DFT (r2SCAN) gives Zn9Au2Ca (I41/amd) a real part ε1 of the complex permittivity for 633 nm light of -15 and an ε2 at 633 nm of 26.
DFT (r2SCAN) predicts that Pt3RuY2Si4 (P-4m2) has a real part ε1 of the complex permittivity for 633 nm light of 2.0 and an ε2 at 633 nm of 17.